DFT results

Q: What does DFT-LDA give for tantalum molybdenum selenide (TaMoSe$_4$) (P$\bar{6}$m2, no. 187)?
A: The density of states within about 0.2 eV of the Fermi level is 0.445 states/eV per atom.

Task: estimate the WC result for NbMo$_3$ intermetallic (Cmmm, no. 65).
Answer: density of states within about 0.2 eV of the Fermi level 0.502 states/eV per atom and mean Fermi velocity 7.163 10⁵ m/s

Task: estimate the r2SCAN+rVV10 result for rubidium copper vanadium nitride (RbCuVN$_2$) (P$\bar{4}$m2, no. 115).
Answer: density of states within about 0.2 eV of the Fermi level 0.261 states/eV per atom, spin polarisation near the Fermi level 99.12 % and largest spin moment on one atom 1.115 μB

Task: estimate the vdW-DF-C09 result for LuYIn$_4$Ga$_2$ intermetallic (Pmm2, no. 25) (+3% (001) biaxial strain, out-of-plane dimension fixed).
Answer: density of states within about 0.2 eV of the Fermi level 0.411 states/eV per atom, energy relative to the unstrained cell 18.20 meV/atom and mean in-plane stress, positive in tension 3.995 GPa